TaS₂, sheet
functional: DFT-PBE
density of states within about 0.2 eV of the Fermi level: 0.492 states/eV per atom

NbS₂, sheet, bilayer, one layer rotated by 180°, S directly above S
functional: PBE+D3(BJ)
density of states within about 0.2 eV of the Fermi level: 0.566 states/eV per atom
binding energy of the two layers: 0.379 J/m²

TaSe2, sheet
functional: PBE+D3(BJ)
density of states within about 0.2 eV of the Fermi level: 0.804 states/eV per atom

B2S2Te, sheet, two layers, turned 180°, S over S
functional: DFT (LDA)
density of states within about 0.2 eV of the Fermi level: 0.315 states/eV per atom